{"compound": "MoRe", "space_group": "Pm-3m", "system": "at 16 gigapascals", "method": "DFT-r2SCAN", "near-Fermi-level density of states (DOS, window half-width ≈ 0.2 eV) [states/eV per atom]": 0.815, "⟨v_F⟩ [10⁵ m/s]": 7.063}
{"compound": "WTiO4", "space_group": "I-4m2", "method": "optB88-vdW", "near-Fermi-level density of states (DOS, window half-width ≈ 0.2 eV) [states/eV per atom]": 0.302}
{"compound": "TiSi", "space_group": "Cmmm", "system": "+1% (010) biaxial strain", "method": "DFT-PBE", "near-Fermi-level density of states (DOS, window half-width ≈ 0.2 eV) [states/eV per atom]": 0.528, "⟨v_F⟩ [10⁵ m/s]": 4.520, "E_strain [meV per atom]": 1.345, "direction-averaged in-plane stress σ_ip (positive for tension) [GPa]": 1.675}
{"compound": "CoNiAl2", "space_group": "P21", "system": "at 3 gigapascals", "method": "DFT-r2SCAN", "near-Fermi-level density of states (DOS, window half-width ≈ 0.2 eV) [states/eV per atom]": 0.723}